Simulation summary

Crystal & Case & Functional & Remark & Barrier for a neighbouring Ta atom to hop in [eV] \\
\hline
tantalum vacancy defect in the amorphous phase of Ta$_{40}$W$_{35}$Si$_{25}$ & unweighted average over sites & DFT (r2SCAN) & not checked against measurements; a learned potential made the glass; only 2 sites gave a value; sites were chosen for an easy hop of the host's atom & 0.94 \\
tantalum vacancy defect in the amorphous phase of Ir$_{45}$Ta$_{55}$ & unweighted average over sites & PBEsol on r2SCAN geometries & not checked against measurements; a learned potential made the glass; only 2 sites gave a value; sites were chosen for an easy hop of the host's atom & 0.45 \\